At the one-shot HSE06 on r2SCAN+rVV10 orbitals and geometries level, a vacuum-separated HfO₂ (101) slab containing 8 cation planes and constructed from the tetragonal structure (space group P42/nmc) (orientation given for a 3.6 × 3.6 × 5.2 Å bulk cell, each surface carrying 4 adsorbed H₂O per 45 Å²) (remark: not checked against measurements; it may have no barrier to the lower form; sensitive to the arrangement of H; only metastable) shows a change in ionization potential relative to the bare film (from the bulk VBM, averaged over both surfaces) of -1.95 eV.